Calculated properties

DFT (PBE) predicts that scandium indium oxide (ScIn$_{3}$O$_{6}$) (Cm) has a hole eff. mass (directional harmonic avg.) of 2.195 mₑ.

PBE+D3(BJ) predicts that cadmium gallium tin oxide (Cd$_{3}$Ga$_{2}$SnO$_{8}$) (Cm) (+2.4% biaxial strain in the (001) plane, other dimensions held) (remark: doubtful) has a hole eff. mass (directional harmonic avg.) of 1.726 mₑ.